Simulation summary

Calculations on α-Ga2O3 (R-3c) with Sb on 6.25% of the Ga sites (2.6×10²¹ cm⁻³) (periodic array of neutral dopants, at the undoped r2SCAN lattice, no spin-orbit coupling) with HSE06 on r²SCAN geometries (remark: not checked against measurements) yield a theoretical band centre of the Sb s gap band above the VBM of 2.95 eV, a theoretical lowest energy of the Sb-derived s level in the gap, relative to the valence band maximum of 2.88 eV, a theoretical top of the antimony s level in the band gap relative to the valence band maximum of 2.99 eV, a f_occ of the Sb s in-gap level of 100 % and a Sb localization of the in-gap Sb-s level of 37 %.